B3LYP-D4/C-PCM with no outer waters predicts that aqueous [Zr(NH2O)(OH)(H2O)5]²⁺ (distorted dodecahedral, singlet, ligand bound by 1 O on N and 1 amine N; ligand, in any protonation state: hydroxylamine) has a bond length from Zr to the ligand's O on N of 2.051 Å, a Zr–N(amine) distance of 2.225 angstrom, a bond distance between zirconium and the hydroxyl oxygen of 2.007 angstrom, a minimum Zr–O(H2O) bond distance of 2.281 angstrom and a d_max(Zr–OH2) of 2.358 angstrom.